Crystal & Symmetry & System & Functional & Remark & Result \\
\hline
InGaZnO₄ (IGZO) & P2/m & W substituting for Ga, Ga and Zn ordered in rows, charge +1, spin 1, about Cs symmetry, nucleus: Zn with 4 O at 1.95 to 2.03 Å, 3.24 Å from the atom with the most spin, mean of 2 alike & r2SCAN on HSE06 geometries & the sign means little, as η is near 1 & zinc-67 nuclear quadrupole coupling constant (NQCC) 8.83 MHz \\
wurtzite ZnO & P63mc & Li on Zn's site next to N on O's site, charge -1, spin 1/2, about C3v symmetry, nucleus: Zn with 1 N at 1.93 Å and 3 O at 1.98 to 2.02 Å, 1.93 Å from the atom with the most spin, mean of 3 alike & PBEsol on HSE06 geometries & - & zinc-67 nuclear quadrupole coupling constant (NQCC) -17.2 MHz; atomic spin population (Voronoi partitioning) 0.022 electrons \\